Simulation summary

BLYP gives a free-standing 2D crystal of As<sub>2</sub>SeS<sub>2</sub> a VBM depth below vacuum of 5.32 eV.

PBEsol gives Sc<sub>2</sub>Ga<sub>2</sub>AlN<sub>5</sub> [I-4m2, no. 119] a directionally averaged hole effective mass (harmonic mean) of 1.043 m0.

Experiment gives SiO2 (amorphous) an electron mass of 0.5 m_e (film, tunnelling effective mass, thermally grown thin oxide, Fowler-Nordheim tunnelling). PBE predicts that SiO<sub>2</sub> [Cc, no. 9] has an electron effective mass m* of 0.55 m0.

PBE predicts that LiBC [P6<sub>3</sub>/mmc, no. 194] has a computed bandgap energy of 0.85 eV.

PBE predicts that Co<sub>5</sub>Rh [Pmm2, no. 25] has a computed bandgap energy of 0.00 eV.

PBE gives ordered PdGe<sub>0.5</sub>Si<sub>0.5</sub> [P2<sub>1</sub>, no. 4] ((100) biaxial strain, ε = +1.5%) a DOS within ~0.2 eV of E<sub>F</sub> of 0.282 states/eV per atom.

HSE06 gives Zn<sub>2</sub>GaAl<sub>3</sub>O<sub>8</sub> [R-3m, no. 166] a computed bandgap energy of 5.48 eV.

LDA gives ordered TiSe<sub>0.5</sub>Te<sub>1.5</sub> [P-3m1, no. 164] a DOS within ~0.4 eV of E<sub>F</sub> of 0.700 states/eV per atom.

PET-OMat-S (machine-learned potential) gives Pb2SeTe [P3m1] (remark: without LO-TO splitting) an ω<sub>max</sub>(Γ) of 113 cm⁻¹.

PET-OMat-S (machine-learned potential) gives V<sub>2</sub>Se<sub>8</sub>I [I422, no. 97] (remark: without LO-TO splitting) an ω<sub>max</sub>(Γ) of 331 cm⁻¹.

PBEsol gives Y<sub>2</sub>In<sub>3</sub>N<sub>5</sub> [R-3m, no. 166] an electron effective mass m* of 0.16 m0.

SevenNet-0 (machine-learned potential) predicts that ScCu2InO4 [P2/m] (remark: without LO-TO splitting) has an ω<sub>max</sub>(Γ) of 664 cm⁻¹.